First-principles data

## Ag2CdGeTeS3 (Cm)
a fit to the RPA's screening (on r²SCAN's bands) results
inverse screening length: 1.23 Å⁻¹